Calculated properties

Al(NMe2)3 adsorbed on bare Cu(111), coverage 0.67 per nm², intact; vdW-DF2; shortest bond from adsorbate N to surface Cu 2.24 Å